Crystal  System  Functional  Remark  Result
SiH2(NHtBu)2 adsorbed on α-quartz SiO2(0001) with 9.7 geminal silanols per nm²  molecularly adsorbed at 0.70 per nm²  r2SCAN+rVV10  this method missed its lab check  adsorption energy (negative if bound) -0.89 eV
O2 adsorbed on Ru(0001) precovered with 2.9 tmm per nm²  1.02 nm² cell, tmm: trimethylenemethane  rev-vdW-DF2  this method missed its lab check on clean surfaces; an adsorbed state may be short-lived  adsorption energy (negative if bound) -2.26 eV
CF2 adsorbed on bare monoclinic HfO2(-111)  coverage 0.76 per nm², intact  RPA+rSE@PBEsol//r2SCAN+rVV10  not checked against measurements; at best metastable, as a reacted form is lower in r2SCAN+rVV10  adsorption energy (negative if bound) -1.52 eV
BCl3 adsorbed on the Mo(110)(2×1)-O surface with O in threefold hollows at 1/2 ML  molecularly adsorbed at 0.89 per nm²  r2SCAN+rVV10  not checked against measurements; at best metastable, as a reacted form is lower in r2SCAN+rVV10  adsorption energy (negative if bound) -0.53 eV
SiF4 adsorbed on silicon (100)-(2×1) terminated with one Cl per dimer atom  molecularly adsorbed at 0.85 per nm²  r2SCAN+rVV10  not checked against measurements  adsorption energy (negative if bound) -0.18 eV
MeOH adsorbed on fluorinated wurtzite ZnO(10-10), with 11.9 F per nm²  molecularly adsorbed at 0.75 per nm²  ωB97M-V//r2SCAN+rVV10  not checked against measurements; the surface is metastable, as it has a lower form  adsorption energy (negative if bound) -0.95 eV
acetic acid adsorbed on bare amorphous InGaZnO4  molecularly adsorbed at 0.86 per nm²  rev-vdW-DF2//r2SCAN+rVV10  not checked against measurements; one small patch, and a learned potential made the glass; at best metastable, as a reacted form is lower in r2SCAN+rVV10  adsorption energy (negative if bound) -1.51 eV
CH3OH adsorbed on Sc/Si-terminated ScSi(010) (axes c < a < b)  -  optB88-vdW//rev-vdW-DF2  the same calculation in rev-vdW-DF2 missed its lab check; the program warned about an electronic state  adsorption energy (negative if bound) -1.00 eV; formation energy (against CH4(g), H2O(g) and H2(g)) 0.15 eV